Calculated properties

Calculations on K4SeSO6 in #156 (-2% biaxial strain in the (0001) plane) with r2SCAN+D3(BJ) (remark: without LO-TO splitting) yield a highest-frequency Γ mode without LO–TO splitting of 978 cm⁻¹.
With r2SCAN-L, we obtain for Sr2N2Cl in #15 (remark: doubtful: it includes the strain energy of another functional's geometry) an enthalpy of formation of -1.3 eV per atom.
With EAM (force field), we obtain for FePdCu2 in P4mm (+2% uniaxial strain along [100]) a V/N of 13 Å³/atom.
With DFT (LDA), we obtain for Nb8Pd in I4/mmm an electronic density of states near the Fermi level (within about 0.2 eV) of 0.909 states/eV per atom.